STi<sub>2</sub> in P6<sub>3</sub>/mmc, #194 by r2SCAN => density of states within about 0.2 eV of the Fermi energy 0.701 states/eV per atom
AuSr<sub>2</sub>Zn in R3m, #160 by HSE06 => formation energy -0.45 eV per atom
GaI<sub>3</sub>Na<sub>2</sub> in Immm, #71 by WC => hole effective mass (harmonic mean over directions) 0.548 m_0
K<sub>2</sub>O<sub>6</sub>SnTe in R3, #146 by r2SCAN => effective mass of electrons 0.47 m_0
SrCaC4N4S4 in C2 by AK13 (remark: doubtful) => hole effective mass (harmonic mean over directions) 2.348 m_0
Al<sub>3</sub>AsPSb in Cm, #8, 1 GPa by r2SCAN => unit-cell parameter a 13.47 angstrom, lattice constant b 4.062 angstrom, c-axis length 5.742 angstrom, density 3.605 g/cm3, average nearest-neighbor distance 2.429 angstrom, shortest As–X distance (X in the first shell) 2.451 angstrom
N<sub>2</sub>Sr in I4/mmm, #139 by r2SCAN+D3(BJ) => average volume per atom 14.9 Å^3/atom
CuSn4 in Ccce, -2% uniaxial strain along [010] by r2SCAN => average volume per atom 23.7 Å^3/atom
CdN<sub>2</sub>Ta in P4/mmm, #123 by HSE06 (remark: doubtful: it includes the strain energy of another functional's geometry) => formation energy 0.01 eV per atom
Zr2NbRh in P4/mmm by r2SCAN-L => average volume per atom 19.1 Å^3/atom
Ti3VSi2 in Cmmm by LDA => computed bandgap energy 0.00 eV
AgScSe<sub>2</sub> in P-3m1, #164 by PET-OMAD-S (machine-learned potential) => bulk modulus 71 GPa
Cd<sub>4</sub>Se<sub>2</sub>SnTe<sub>3</sub> in R3m, #160 by PET-OMAD-S (machine-learned potential) (remark: without LO-TO splitting) => highest Γ-point phonon frequency 146 1/cm
KCdP in P-6m2 by PBEsol => lowest Γ-point phonon frequency excluding acoustic modes (imaginary reported as negative) 90.65 1/cm, κ<sub>l</sub>,avg (300 K) 1.800 W/(m K), lattice thermal conductivity perpendicular to the c axis at room temperature 2.263 W/(m K), lattice thermal conductivity κ<sub>L</sub> along c at room temperature 0.873 W/(m K), average κ<sub>L</sub> at room temperature (isotopically pure) 1.816 W/(m K)
Mg<sub>3</sub>MoP<sub>4</sub> in Pmn2<sub>1</sub>, #31, ε_[100] = -1%, uniaxial by TM => computed E<sub>g</sub> (direct) 0.980 eV
VGeBi in I4mm by LDA => computed bandgap energy 0.00 eV